compound & system & theory & remark & result \\
\hline
gas-phase reaction GaEt3 + H2S → GaEt2(SH) + C2H6 & - & transition-state theory on ωB97M-V//PBE0-D3(BJ) & not checked against measurements; the barrier from the reactants' complex may be much higher & lg(k′/s⁻¹) at 200 °C and 100 Pa coreactant partial pressure, pseudo-first-order -2.8; lg(k′/s⁻¹) at 300 °C and 100 Pa coreactant partial pressure, pseudo-first-order -1.9; lg(k′/s⁻¹) at 400 °C and 100 Pa coreactant partial pressure, pseudo-first-order -1.2 \\
gas-phase reaction TaBr5 + H2S → TaBr4(SH) + HBr & - & transition-state theory on PBE0-D3(BJ) & not checked against measurements; the saddle lies below the separated products; the barrier from the reactants' complex may be much higher & lg(k′/s⁻¹) at 200 °C and 100 Pa coreactant partial pressure, pseudo-first-order 0.6; lg(k′/s⁻¹) at 300 °C and 100 Pa coreactant partial pressure, pseudo-first-order 0.9; lg(k′/s⁻¹) at 400 °C and 100 Pa coreactant partial pressure, pseudo-first-order 1.1 \\
gas-phase reaction MoCpMe(CO)3 + NH3 → MoCp(NH2)(CO)3 + CH4 & - & transition-state theory on r²SCAN-D4//PBE0-D3(BJ) & not checked against measurements; the barrier from the reactants' complex may be much higher & lg(k′/s⁻¹) at 200 °C and 100 Pa coreactant partial pressure, pseudo-first-order -20.1; lg(k′/s⁻¹) at 300 °C and 100 Pa coreactant partial pressure, pseudo-first-order -16.0; lg(k′/s⁻¹) at 400 °C and 100 Pa coreactant partial pressure, pseudo-first-order -13.2 \\
gas-phase reaction Co(MeCp)(cod) + NH3 → Co(NH2)(cod) + MeCpH & cod: 1,5-cyclooctadiene & transition-state theory on r²SCAN-D4//PBE0-D3(BJ) & not checked against measurements; the saddle lies below the separated products; a ground state's spin is unsure; the products need a change of spin; the barrier from the reactants' complex may be much higher & lg(k′/s⁻¹) at 200 °C and 100 Pa coreactant partial pressure, pseudo-first-order -18.9; lg(k′/s⁻¹) at 300 °C and 100 Pa coreactant partial pressure, pseudo-first-order -15.1; lg(k′/s⁻¹) at 400 °C and 100 Pa coreactant partial pressure, pseudo-first-order -12.4 \\
the gas-phase reaction Ir(iPr-amd)(CO)2 + H2 → IrH(CO)2 + HiPr-amd & iPr-amd: N,N'-diisopropylacetamidinato & transition-state theory on CCSD(T)//PBE0-D3(BJ) & not checked against measurements; the saddle lies below the separated products; oxidative addition wasn't searched & lg(k′/s⁻¹) at 200 °C and 100 Pa coreactant partial pressure, pseudo-first-order -10.5; lg(k′/s⁻¹) at 300 °C and 100 Pa coreactant partial pressure, pseudo-first-order -6.8; lg(k′/s⁻¹) at 400 °C and 100 Pa coreactant partial pressure, pseudo-first-order -4.8 \\
gas-phase reaction Al(NEt2)3 + H2O → Al(NEt2)2(OH) + HNEt2 & - & transition-state theory on PBE0-D3(BJ) & not checked against measurements; the saddle lies below the separated products; the reactants first form a complex; the barrier from the reactants' complex may be much higher & lg(k′/s⁻¹) at 400 °C and 100 Pa coreactant partial pressure, pseudo-first-order 6.2 \\
gas-phase reaction SiHMe(OEt)2 + NH3 → SiH(NH2)(OEt)2 + CH4 & - & transition-state theory on PBE0-D3(BJ) & not checked against measurements; the barrier from the reactants' complex may be much higher & lg(k′/s⁻¹) at 200 °C and 100 Pa coreactant partial pressure, pseudo-first-order -19.0; lg(k′/s⁻¹) at 300 °C and 100 Pa coreactant partial pressure, pseudo-first-order -15.4; lg(k′/s⁻¹) at 400 °C and 100 Pa coreactant partial pressure, pseudo-first-order -12.9 \\
gas-phase reaction AsH2(tBu) + NH3 → AsH(tBu)(NH2) + H2 & - & transition-state theory on PBE0-D3(BJ) & not checked against measurements; the barrier from the reactants' complex may be much higher & lg(k′/s⁻¹) at 200 °C and 100 Pa coreactant partial pressure, pseudo-first-order -21.6; lg(k′/s⁻¹) at 300 °C and 100 Pa coreactant partial pressure, pseudo-first-order -17.5; lg(k′/s⁻¹) at 400 °C and 100 Pa coreactant partial pressure, pseudo-first-order -14.5 \\
gas-phase reaction VCl4 + H2O → VCl3(OH) + HCl & - & transition-state theory on CCSD(T)//PBE0-D3(BJ) & not checked against measurements; the barrier from the reactants' complex may be much higher & lg(k′/s⁻¹) at 200 °C and 100 Pa coreactant partial pressure, pseudo-first-order -1.9; lg(k′/s⁻¹) at 300 °C and 100 Pa coreactant partial pressure, pseudo-first-order -1.0; lg(k′/s⁻¹) at 400 °C and 100 Pa coreactant partial pressure, pseudo-first-order -0.4 \\
gas-phase reaction SiH3(NsBu2) + HF → SiH2F(NsBu2) + H2 & - & transition-state theory on r²SCAN-D4//PBE0-D3(BJ) & not checked against measurements; the barrier from the reactants' complex may be much higher & lg(k′/s⁻¹) at 200 °C and 100 Pa coreactant partial pressure, pseudo-first-order -7.9; lg(k′/s⁻¹) at 300 °C and 100 Pa coreactant partial pressure, pseudo-first-order -6.1; lg(k′/s⁻¹) at 400 °C and 100 Pa coreactant partial pressure, pseudo-first-order -4.9 \\
gas-phase reaction ScCl3 + H2O → ScCl2(OH) + HCl & - & transition-state theory on PBE0-D3(BJ)//ωB97M-V & not checked against measurements; the saddle lies below the separated products; the reactants first form a complex; a lower saddle may have been missed; the barrier from the reactants' complex may be much higher & lg(k′/s⁻¹) at 200 °C and 100 Pa coreactant partial pressure, pseudo-first-order 4.3; lg(k′/s⁻¹) at 300 °C and 100 Pa coreactant partial pressure, pseudo-first-order 4.9; lg(k′/s⁻¹) at 400 °C and 100 Pa coreactant partial pressure, pseudo-first-order 5.3 \\
the gas-phase reaction La(NEtMe)3 + NH3 → La(NH2)(NEtMe)2 + HNEtMe & - & transition-state theory on CCSD(T)//PBE0-D3(BJ) & not checked against measurements; the saddle lies below the separated products; the reactants first form a complex; the barrier from the reactants' complex may be much higher & lg(k′/s⁻¹) at 200 °C and 100 Pa coreactant partial pressure, pseudo-first-order 6.5; lg(k′/s⁻¹) at 300 °C and 100 Pa coreactant partial pressure, pseudo-first-order 5.8; lg(k′/s⁻¹) at 400 °C and 100 Pa coreactant partial pressure, pseudo-first-order 5.3 \\
the gas-phase reaction TaEt5 + HF → TaEt4F + C2H6 & - & transition-state theory on PBE0-D3(BJ) & not checked against measurements; the reactants first form a complex; the barrier from the reactants' complex may be much higher & lg(k′/s⁻¹) at 200 °C and 100 Pa coreactant partial pressure, pseudo-first-order 2.6; lg(k′/s⁻¹) at 300 °C and 100 Pa coreactant partial pressure, pseudo-first-order 2.6; lg(k′/s⁻¹) at 400 °C and 100 Pa coreactant partial pressure, pseudo-first-order 2.5 \\
gas-phase reaction TiCp(NMe2)3 + H2O → TiCp(NMe2)2(OH) + HNMe2 & - & transition-state theory on ωB97M(2)//PBE0-D3(BJ) & not checked against measurements; the barrier from the reactants' complex may be much higher & lg(k′/s⁻¹) at 200 °C and 100 Pa coreactant partial pressure, pseudo-first-order -1.9; lg(k′/s⁻¹) at 300 °C and 100 Pa coreactant partial pressure, pseudo-first-order -1.3; lg(k′/s⁻¹) at 400 °C and 100 Pa coreactant partial pressure, pseudo-first-order -0.9 \\
the gas-phase reaction Si(NEt2)4 + H2S → Si(NEt2)3(SH) + HNEt2 & - & transition-state theory on ωB97M-V//PBE0-D3(BJ) & not checked against measurements; the barrier from the reactants' complex may be much higher & lg(k′/s⁻¹) at 200 °C and 100 Pa coreactant partial pressure, pseudo-first-order -18.6; lg(k′/s⁻¹) at 300 °C and 100 Pa coreactant partial pressure, pseudo-first-order -15.1; lg(k′/s⁻¹) at 400 °C and 100 Pa coreactant partial pressure, pseudo-first-order -12.6 \\
gas-phase reaction Ge2H6 + H2O → GeH3(OH) + GeH4 & - & transition-state theory on ωB97M(2)//PBE0-D3(BJ) & not checked against measurements; the barrier from the reactants' complex may be much higher & lg(k′/s⁻¹) at 200 °C and 100 Pa coreactant partial pressure, pseudo-first-order -18.3; lg(k′/s⁻¹) at 300 °C and 100 Pa coreactant partial pressure, pseudo-first-order -14.5; lg(k′/s⁻¹) at 400 °C and 100 Pa coreactant partial pressure, pseudo-first-order -11.8 \\
the gas-phase reaction SiMe3(NEt2) + H2O → SiMe2(NEt2)(OH) + CH4 & - & transition-state theory on r²SCAN-D4//PBE0-D3(BJ) & not checked against measurements; the barrier from the reactants' complex may be much higher & lg(k′/s⁻¹) at 200 °C and 100 Pa coreactant partial pressure, pseudo-first-order -17.7; lg(k′/s⁻¹) at 300 °C and 100 Pa coreactant partial pressure, pseudo-first-order -14.4; lg(k′/s⁻¹) at 400 °C and 100 Pa coreactant partial pressure, pseudo-first-order -12.0 \\
gas-phase reaction Ti(NEtMe)4 + H2S → Ti(NEtMe)3(SH) + HNEtMe & - & transition-state theory on ωB97M-V//PBE0-D3(BJ) & not checked against measurements; a lower saddle may have been missed; the barrier from the reactants' complex may be much higher & lg(k′/s⁻¹) at 200 °C and 100 Pa coreactant partial pressure, pseudo-first-order 0.1; lg(k′/s⁻¹) at 300 °C and 100 Pa coreactant partial pressure, pseudo-first-order 0.4; lg(k′/s⁻¹) at 400 °C and 100 Pa coreactant partial pressure, pseudo-first-order 0.6 \\
gas-phase reaction Ga(OtBu)3 + NH3 → Ga(NH2)(OtBu)2 + tBuOH & - & transition-state theory on ωB97M-V//PBE0-D3(BJ) & not checked against measurements; the saddle lies below the separated products; the reactants first form a complex; the barrier from the reactants' complex may be much higher & lg(k′/s⁻¹) at 200 °C and 100 Pa coreactant partial pressure, pseudo-first-order 4.6; lg(k′/s⁻¹) at 300 °C and 100 Pa coreactant partial pressure, pseudo-first-order 4.2; lg(k′/s⁻¹) at 400 °C and 100 Pa coreactant partial pressure, pseudo-first-order 4.0 \\
the gas-phase reaction WCp2H2 + H2O → WCpH2(OH) + CpH & - & transition-state theory on CCSD(T)//PBE0-D3(BJ) & not checked against measurements; the barrier from the reactants' complex may be much higher & lg(k′/s⁻¹) at 200 °C and 100 Pa coreactant partial pressure, pseudo-first-order -17.5; lg(k′/s⁻¹) at 300 °C and 100 Pa coreactant partial pressure, pseudo-first-order -14.0; lg(k′/s⁻¹) at 400 °C and 100 Pa coreactant partial pressure, pseudo-first-order -11.6 \\
gas-phase reaction InMe2(OiPr) + H2O → InMe(OH)(OiPr) + CH4 & - & transition-state theory on PBE0-D3(BJ) & not checked against measurements; the barrier from the reactants' complex may be much higher & lg(k′/s⁻¹) at 200 °C and 100 Pa coreactant partial pressure, pseudo-first-order -3.9; lg(k′/s⁻¹) at 300 °C and 100 Pa coreactant partial pressure, pseudo-first-order -2.8; lg(k′/s⁻¹) at 400 °C and 100 Pa coreactant partial pressure, pseudo-first-order -2.1 \\
gas-phase reaction InMe2(dmp) + NH3 → InMe(NH2)(dmp) + CH4 & dmp: 3-dimethylaminopropyl & transition-state theory on r²SCAN-D4//PBE0-D3(BJ) & not checked against measurements; the barrier from the reactants' complex may be much higher & lg(k′/s⁻¹) at 200 °C and 100 Pa coreactant partial pressure, pseudo-first-order -6.6; lg(k′/s⁻¹) at 300 °C and 100 Pa coreactant partial pressure, pseudo-first-order -5.0; lg(k′/s⁻¹) at 400 °C and 100 Pa coreactant partial pressure, pseudo-first-order -3.9 \\
gas-phase reaction AlMe3 + H2O → AlMe2(OH) + CH4 & - & transition-state theory on CCSD(T)//PBE0-D3(BJ) & not checked against measurements; the reactants first form a complex; the barrier from the reactants' complex may be much higher & lg(k′/s⁻¹) at 200 °C and 100 Pa coreactant partial pressure, pseudo-first-order 3.2; lg(k′/s⁻¹) at 300 °C and 100 Pa coreactant partial pressure, pseudo-first-order 3.1; lg(k′/s⁻¹) at 400 °C and 100 Pa coreactant partial pressure, pseudo-first-order 3.1 \\
the gas-phase reaction MoO2Cl2 + NH3 → MoO2Cl(NH2) + HCl & - & transition-state theory on PBE0-D3(BJ) & not checked against measurements; the barrier from the reactants' complex may be much higher & lg(k′/s⁻¹) at 200 °C and 100 Pa coreactant partial pressure, pseudo-first-order -4.1; lg(k′/s⁻¹) at 300 °C and 100 Pa coreactant partial pressure, pseudo-first-order -2.8; lg(k′/s⁻¹) at 400 °C and 100 Pa coreactant partial pressure, pseudo-first-order -2.0 \\